| Formula | Method | Calculated band gap [eV] |
|---|---|---|
| spinel zinc gallate | HSE06 | 4.40 |